formula  space group  system  theory  remark  result
Ti2AlC  No. 194  vacancy-mediated tin diffusion, on Al's site, paired with a vacancy of Al  DFT (r2SCAN)  this method missed its lab check  activation energy of diffusion at a fixed vacancy concentration 0.72 eV
amorphous In-Ga-O with In:Ga = 1:5  -  O atom (bonded to 3 Ga; 2.70 Å from the defect) at an O vacancy with one H 3.0 Å away (charge -1; as H on metal; the missing O was bonded to 3 Ga; the metals nearest to the vacant site are Ga at 1.4 Å, Ga at 1.7 Å, Ga at 2.2 Å, Ga at 3.5 Å and Ga at 3.5 Å)  HSE06 on r2SCAN geometries  such values missed their lab check; a learned potential made the glass; metals trap two of the electrons, and in HSE06 such forms are almost never as stable as charge +1; includes a lasting rearrangement of the glass  quadrupole coupling C_Q of ¹⁷O 5.90 MHz
amorphous Ga-Zn-O with Ga:Zn = 1:5  -  O atom (bonded to 4 Zn; 3.28 Å from the defect) at an O vacancy (charge 0; the missing O was bonded to 2 Ga and 1 Zn; nearest metals Ga at 1.5 Å, Ga at 1.5 Å, Zn at 2.1 Å, Zn at 3.0 Å and Zn at 3.4 Å)  LAK on r2SCAN geometries  such values missed their lab check; a learned potential made the glass  quadrupole coupling C_Q of ¹⁷O 2.06 MHz
reaction Hf(N(CH3)2)3(NH2)* → Hf(N(CH3)2)3(NH)* + H* on Hf/N-terminated HfN(100)  -  -  optB88-vdW//rev-vdW-DF2  this method puts whole depositions too far uphill  reaction energy (each species adsorbed separately) -0.55 eV
Ga7AlAs8  F-43m  Au on Al's site, an ordered alloy, with the pure elements as reservoirs  rev-vdW-DF2 with HSE06 band edges  not checked against measurements  formation energy with Fermi level in mid gap 2.32 eV; most stable charge with Fermi level in mid gap -1 e
InMe3 adsorbed on fluorinated anatase TiO2(001), with 4.7 terminal F per nm²  -  coverage 0.78 per nm², intact  RPBE-D3//r2SCAN+rVV10  not checked against measurements; the real surface's reconstruction is left out; a bond of the surface opens  adsorption energy (negative if bound) -0.73 eV
amorphous In-Ga-Zn oxide (In:Ga:Zn = 5:1:3)  -  O atom (bonded to 3 In; 3.57 Å from the defect) at an O vacancy holding one H (charge -1; as H on metal; the missing O was bonded to 3 In and 1 Zn; nearest metals In at 1.6 Å, In at 2.0 Å, Zn at 2.1 Å, In at 2.7 Å and In at 3.4 Å)  HSE06 on r2SCAN geometries  such values missed their lab check; a learned potential made the glass; it may ionize in a larger cell; metals trap two of the electrons, and in HSE06 such forms are almost never as stable as charge +1  quadrupole coupling C_Q of ¹⁷O 4.59 MHz
amorphous In-Ga-O with In:Ga = 1:2  -  O atom (bonded to 1 In and 2 Ga; 2.79 Å from the defect) at interstitial H (charge -1; as H on metal; nearest metals Ga at 1.7 Å, In at 1.9 Å, Ga at 3.1 Å, Ga at 3.2 Å and In at 3.2 Å)  DFT (r2SCAN)  not checked against measurements; a learned potential made the glass; usually not the lowest form at this charge; includes a lasting rearrangement of the glass; without the cell's charged background, about 0.2 eV higher per unit of positive charge; with the core hole its sign may differ  initial-state O 1s binding-energy shift (relative to its element's mean in the defect-free film) -0.20 eV; initial-state O 1s binding-energy shift (relative to the same atom without the defect) 0.06 eV